According to DFT-r2SCAN, LaThSe2 in R-3m, no. 166 has a formation energy of -1.98 eV per atom.